Task: estimate the ωB97M-V/SMD//B3LYP-D4 with 12 explicit outer waters and a learned potential's vibrations result for the aqueous conversion of [Ga(C4H3O6)(H2O)3] (octahedral, singlet, ligand bound by 1 alcohol O and 2 carboxyl O, protonated at alcohol O) to [Ga(C4H4O6)(OH)(H2O)3] (octahedral, singlet, ligand bound by 1 alcohol O and 1 carboxyl O, protonated at alcohol O and carboxyl O) (balanced by liquid water; ligand, in any protonation state: L-tartrate) (remark: not checked against measurements; unsure by about 10 kJ/mol).
Answer: ΔG°(25 °C) 0.0 kJ mol⁻¹

Task: estimate the ωB97M-V/SMD//B3LYP-D4 with 12 explicit outer waters and a learned potential's vibrations result for the aqueous conversion of [TaCl2(OH)4]⁻ (octahedral, singlet) to [TaOCl2(OH)2(H2O)]⁻ (octahedral, singlet) (balanced by liquid water) (remark: not checked against measurements; unsure by about 10 kJ/mol).
Answer: ΔG°(25 °C) 14.0 kJ mol⁻¹

Task: estimate the ωB97M-V/SMD//B3LYP-D4 with no outer waters result for the aqueous conversion of [TeO(C6H4O2)(OH)3]⁻ (octahedral, singlet, ligand bound by 2 phenolic O) to [TeO(C6H5O2)(OH)4]⁻ (octahedral, singlet, ligand bound by 1 phenolic O, protonated at phenolic O) (balanced by liquid water; ligand, in any protonation state: catecholate) (remark: not checked against measurements).
Answer: ΔG°(25 °C) 26.6 kJ mol⁻¹

Q: What does r2SCAN-D4/SMD//B3LYP-D4 with no outer waters give for the aqueous conversion of [Cu(C2H6O7P2)(H2O)]⁻ (distorted T-shaped, singlet, ligand bound by 2 phosphoryl O, protonated at alcohol O and phosphoryl O ×2) to [Cu(C2H6O7P2)(H2O)2]⁻ (tetrahedral, singlet, ligand bound by 2 phosphoryl O, protonated at alcohol O and phosphoryl O ×2) (balanced by liquid water; ligand, in any protonation state: 1-hydroxyethane-1,1-diphosphonate) (remark: not checked against measurements)?
A: The ΔG°(25 °C) is 3.8 kJ mol⁻¹.

Task: estimate the PBE0-D3(BJ)/SMD//B3LYP-D4 with no outer waters result for the aqueous conversion of [In(CH3S)(H2O)5]²⁺ (distorted octahedral, singlet, ligand bound by 1 thiol S) to [In(CH3S)(H2O)6]²⁺ (pentagonal bipyramidal, singlet, ligand bound by 1 thiol S) (balanced by liquid water; ligand, in any protonation state: methanethiolate) (remark: not checked against measurements).
Answer: ΔG°(25 °C) 22.7 kJ mol⁻¹

Task: estimate the PBE0-D3(BJ)/SMD//B3LYP-D4 with no outer waters result for the aqueous conversion of [Ti(C2H5O2)(OH)3] (distorted trigonal bipyramidal, singlet, ligand bound by 1 alcohol O and 1 alcohol OH, protonated at coordinated alcohol O) to [Ti(C2H5O2)(OH)3(H2O)2] (octahedral, singlet, ligand bound by 1 alcohol O, protonated at alcohol O) (balanced by liquid water; ligand, in any protonation state: ethylene glycol) (remark: not checked against measurements).
Answer: ΔG°(25 °C) 33.7 kJ mol⁻¹

Q: What does PBE0-D3(BJ)/SMD//B3LYP-D4 with no outer waters give for the aqueous conversion of [Mg(HPO4)(H2O)5] (octahedral, singlet, ligand bound by 1 phosphoryl O, protonated at phosphoryl O) to [Mg(HPO4)(H2O)4] (trigonal bipyramidal, singlet, ligand bound by 1 phosphoryl O, protonated at phosphoryl O) (balanced by liquid water; ligand, in any protonation state: phosphate) (remark: not checked against measurements)?
A: The ΔG°(25 °C) is 14.9 kJ mol⁻¹.

Q: What does LC-ωPBE-D3(BJ)/SMD//B3LYP-D4 with no outer waters give for the aqueous conversion of [Cu(C4H4O5)(H2O)5] (octahedral, doublet, ligand bound by 1 carboxyl O, protonated at alcohol O) to [Cu(C4H4O5)(H2O)2] (square pyramidal, doublet, ligand bound by 1 alcohol OH and 2 carboxyl O, protonated at coordinated alcohol O) (balanced by liquid water; ligand, in any protonation state: L-malate) (remark: not checked against measurements)?
A: The ΔG°(25 °C) is -29.3 kJ mol⁻¹.

Q: What does LC-ωPBE-D3(BJ)/SMD//B3LYP-D4 with no outer waters give for the aqueous conversion of [Zn(C5H7O2)(OH)(H2O)3] (octahedral, singlet, ligand bound by 2 carbonyl O) to [Zn(C5H7O2)(OH)(H2O)] (tetrahedral, singlet, ligand bound by 2 carbonyl O) (balanced by liquid water; ligand, in any protonation state: acetylacetonate) (remark: not checked against measurements)?
A: The ΔG°(25 °C) is -27.1 kJ mol⁻¹.

Task: estimate the LC-ωPBE-D3(BJ)/SMD//B3LYP-D4 with no outer waters result for the aqueous conversion of [SbCl2(OH)(H2O)] (seesaw, singlet) to [SbCl2(OH)] (trigonal pyramidal, singlet) (balanced by liquid water) (remark: not checked against measurements).
Answer: ΔG°(25 °C) -6.4 kJ mol⁻¹

Task: estimate the LC-ωPBE-D3(BJ)/SMD//B3LYP-D4 with no outer waters result for the aqueous conversion of [Co(NH3)4(H2O)2]²⁺ (octahedral, quartet) to [Co(NH3)4(H2O)2]²⁺ (octahedral, doublet) (remark: not checked against measurements).
Answer: ΔG°(25 °C) 14.8 kJ mol⁻¹

Q: What does LC-ωPBE-D3(BJ)/SMD//B3LYP-D4 with no outer waters give for the aqueous conversion of [Cu(C7H5O2)(H2O)5]⁺ (octahedral, doublet, ligand bound by 1 carboxyl O) to [Cu(C7H5O2)(H2O)4]⁺ (square pyramidal, doublet, ligand bound by 1 carboxyl O) (balanced by liquid water; ligand, in any protonation state: benzoate) (remark: not checked against measurements)?
A: The ΔG°(25 °C) is -3.9 kJ mol⁻¹.

Q: What does LC-ωPBE-D3(BJ)/SMD//B3LYP-D4 with no outer waters give for the aqueous conversion of [Mn(C3H4N2)(H2O)5]²⁺ (octahedral, sextet, ligand bound by 1 ring N, protonated at ring N) to [Mn(C3H4N2)(H2O)4]²⁺ (trigonal bipyramidal, sextet, ligand bound by 1 ring N, protonated at ring N) (balanced by liquid water; ligand, in any protonation state: pyrazole) (remark: not checked against measurements)?
A: The ΔG°(25 °C) is 13.5 kJ mol⁻¹.

Q: What does ωB97M-V/SMD//B3LYP-D4 with no outer waters give for the aqueous conversion of [MoO2(H3SiO4)2(OH)]⁻ (trigonal bipyramidal, singlet, ligand bound by 2 O, protonated at O ×6) to [MoO2(H2SiO4)(H3SiO4)(H2O)]⁻ (octahedral, singlet, ligand bound by 3 O, protonated at O ×5) (balanced by liquid water; ligand, in any protonation state: silicate) (remark: not checked against measurements)?
A: The ΔG°(25 °C) is -0.7 kJ mol⁻¹.

Q: What does ωB97M-V/SMD//B3LYP-D4 with no outer waters give for the aqueous conversion of [MoO2(C6H4NO2)(OH)(H2O)] (distorted octahedral, singlet, ligand bound by 1 carboxyl O and 1 ring N) to [MoO2(C6H4NO2)(OH)] (trigonal bipyramidal, singlet, ligand bound by 1 carboxyl O and 1 ring N) (balanced by liquid water; ligand, in any protonation state: picolinate) (remark: not checked against measurements)?
A: The ΔG°(25 °C) is 12.2 kJ mol⁻¹.

Q: What does LC-ωPBE-D3(BJ)/SMD//B3LYP-D4 with no outer waters give for the aqueous conversion of [RuOF4(H2O)] (octahedral, triplet) to [RuOF4] (square pyramidal, singlet) (balanced by liquid water) (remark: not checked against measurements)?
A: The ΔG°(25 °C) is 7.2 kJ mol⁻¹.

Task: estimate the ωB97M-V/SMD//B3LYP-D4 with no outer waters result for the aqueous conversion of [La(OH)3(H2O)4] (roughly pentagonal bipyramidal, singlet) to [La(OH)3(H2O)2] (trigonal bipyramidal, singlet) (balanced by liquid water) (remark: not checked against measurements).
Answer: ΔG°(25 °C) -21.0 kJ mol⁻¹

Task: estimate the ωB97M-V/SMD//B3LYP-D4 with no outer waters result for the aqueous conversion of [Zr(C2O4)(H2O)6]²⁺ (dodecahedral, singlet, ligand bound by 2 carboxyl O) to [Zr(C2O4)(H2O)7]²⁺ (capped square antiprismatic, singlet, ligand bound by 2 carboxyl O) (balanced by liquid water; ligand, in any protonation state: oxalate) (remark: not checked against measurements).
Answer: ΔG°(25 °C) 32.0 kJ mol⁻¹

Task: estimate the PBE0-D3(BJ)/SMD//B3LYP-D4 with no outer waters result for the aqueous conversion of [TeCl4(H2O)2] (octahedral, singlet) to [TeCl4(H2O)] (square pyramidal, singlet) (balanced by liquid water) (remark: not checked against measurements).
Answer: ΔG°(25 °C) -2.3 kJ mol⁻¹

Q: What does ωB97M-V/SMD//B3LYP-D4 with no outer waters give for the aqueous conversion of [Ti(OH)3(H2O)3] (octahedral, doublet) to [Ti(OH)3(H2O)2] (trigonal bipyramidal, doublet) (balanced by liquid water) (remark: not checked against measurements)?
A: The ΔG°(25 °C) is 1.1 kJ mol⁻¹.

Q: What does LC-ωPBE-D3(BJ)/SMD//B3LYP-D4 with no outer waters give for the aqueous conversion of [Cd(NO3)(OH)(H2O)4] (distorted octahedral, singlet, ligand bound by 1 O) to [Cd(NO3)(OH)(H2O)3] (octahedral, singlet, ligand bound by 2 O) (balanced by liquid water; ligand, in any protonation state: nitrate) (remark: not checked against measurements)?
A: The ΔG°(25 °C) is -20.3 kJ mol⁻¹.

Task: estimate the ωB97M-V/SMD//B3LYP-D4 with no outer waters result for the aqueous conversion of [Cu(NH2OH)(OH)(H2O)3]⁺ (square pyramidal, doublet, ligand bound by 1 amine N, protonated at O on N) to [Cu(NH2OH)(OH)(H2O)4]⁺ (octahedral, doublet, ligand bound by 1 amine N, protonated at O on N) (balanced by liquid water; ligand, in any protonation state: hydroxylamine) (remark: not checked against measurements).
Answer: ΔG°(25 °C) 1.7 kJ mol⁻¹

Task: estimate the ωB97M-V/SMD//B3LYP-D4 with no outer waters result for the aqueous conversion of [Ga(C6H6O7)(H2O)4]⁺ (octahedral, singlet, ligand bound by 1 alcohol O and 1 carboxyl O, protonated at carboxyl O ×2) to [Ga(C6H7O7)(OH)(H2O)3]⁺ (octahedral, singlet, ligand bound by 1 alcohol OH and 1 carboxyl O, protonated at carboxyl O ×2 and coordinated alcohol O) (balanced by liquid water; ligand, in any protonation state: citrate) (remark: not checked against measurements).
Answer: ΔG°(25 °C) 11.5 kJ mol⁻¹

Q: What does PBE0-D3(BJ)/SMD//B3LYP-D4 with no outer waters give for the aqueous conversion of [MoO2F3(H2O)]⁻ (distorted octahedral, singlet) to [MoO2F3]⁻ (trigonal bipyramidal, singlet) (balanced by liquid water) (remark: not checked against measurements)?
A: The ΔG°(25 °C) is -10.8 kJ mol⁻¹.

Q: What does ωB97M-V/SMD//B3LYP-D4 with no outer waters give for the aqueous conversion of [Fe(C6H4O2)(OH)(H2O)3] (distorted octahedral, sextet, ligand bound by 2 phenolic O) to [Fe(C6H5O2)(OH)2(H2O)2] (octahedral, sextet, ligand bound by 1 phenolic O and 1 phenolic OH, protonated at coordinated phenolic O) (balanced by liquid water; ligand, in any protonation state: catecholate) (remark: not checked against measurements)?
A: The ΔG°(25 °C) is 16.8 kJ mol⁻¹.

Q: What does ωB97M-V/SMD//B3LYP-D4 with no outer waters give for the aqueous conversion of [In(NH3)5(H2O)]³⁺ (octahedral, singlet) to [In(NH3)5]³⁺ (trigonal bipyramidal, singlet) (balanced by liquid water) (remark: not checked against measurements)?
A: The ΔG°(25 °C) is 15.9 kJ mol⁻¹.

Q: What does PBE0-D3(BJ)/SMD//B3LYP-D4 with no outer waters give for the aqueous conversion of [Zr(O2)(OH)3(H2O)]⁻ (roughly trigonal prismatic, singlet, ligand bound by 2 O) to [Zr(HO2)(OH)4]⁻ (trigonal prismatic, singlet, ligand bound by 1 O and 1 OH, protonated at coordinated O) (balanced by liquid water; ligand, in any protonation state: peroxide) (remark: not checked against measurements)?
A: The ΔG°(25 °C) is 15.0 kJ mol⁻¹.

Q: What does ωB97M-V/SMD//B3LYP-D4 with no outer waters give for the aqueous conversion of [Pb(C5H7O2)(H2O)3]⁺ (roughly square pyramidal, singlet, ligand bound by 2 carbonyl O) to [Pb(C5H7O2)(H2O)2]⁺ (seesaw, singlet, ligand bound by 2 carbonyl O) (balanced by liquid water; ligand, in any protonation state: acetylacetonate) (remark: not checked against measurements)?
A: The ΔG°(25 °C) is -6.9 kJ mol⁻¹.

Task: estimate the ωB97M-V/SMD//B3LYP-D4 with no outer waters result for the aqueous conversion of [VO2(H3PO4)(H2O)3]⁺ (distorted octahedral, singlet, ligand bound by 1 phosphoryl O, protonated at phosphoryl O ×3) to [VO2(H3PO4)(H2O)2]⁺ (trigonal bipyramidal, singlet, ligand bound by 1 phosphoryl O, protonated at phosphoryl O ×3) (balanced by liquid water; ligand, in any protonation state: phosphate) (remark: not checked against measurements).
Answer: ΔG°(25 °C) 2.8 kJ mol⁻¹

Q: What does PBE0-D3(BJ)/SMD//B3LYP-D4 with no outer waters give for the aqueous conversion of [Bi(C2H5NO2)(OH)(H2O)3]²⁺ (distorted pentagonal pyramidal, singlet, ligand bound by 2 carboxyl O, protonated at amine N) to [Bi(C2H4NO2)(H2O)5]²⁺ (pentagonal bipyramidal, singlet, ligand bound by 1 amine N and 1 carboxyl O) (balanced by liquid water; ligand, in any protonation state: glycinate) (remark: not checked against measurements)?
A: The ΔG°(25 °C) is 7.3 kJ mol⁻¹.

Q: What does ωB97M-V/SMD//B3LYP-D4 with no outer waters give for the aqueous conversion of [Sr(H3SiO4)(H2O)6]⁺ (distorted dodecahedral, singlet, ligand bound by 1 O and 1 OH, protonated at O ×2 and coordinated O) to [Sr(H3SiO4)(H2O)6]⁺ (pentagonal bipyramidal, singlet, ligand bound by 1 O, protonated at O ×3) (ligand, in any protonation state: silicate) (remark: not checked against measurements)?
A: The ΔG°(25 °C) is 9.2 kJ mol⁻¹.

Q: What does r2SCAN-D4/SMD//B3LYP-D4 with no outer waters give for the aqueous conversion of [Ni(C2O4)(OH)(H2O)3]⁻ (octahedral, triplet, ligand bound by 2 carboxyl O) to [Ni(C2O4)(OH)(H2O)2]⁻ (square pyramidal, triplet, ligand bound by 2 carboxyl O) (balanced by liquid water; ligand, in any protonation state: oxalate) (remark: not checked against measurements)?
A: The ΔG°(25 °C) is 15.6 kJ mol⁻¹.